formula  system  theory  remark  isotope shift of the harmonic wavenumber (⁶Li in place of ⁷Li at the defect's Li) [cm-1]  isotope shift of the harmonic wavenumber (¹⁵N in place of ¹⁴N at an N 2.13 Å from the defect's Li) [cm-1]
GaN  complex of Li substituting for Ga and Mn substituting for Ga, charge -2, Cs symmetry, local vibrational mode: the 8th highest of 8, in a phonon gap  r2SCAN meta-GGA  its lab check passed, but had no case like this  6.1  -4.3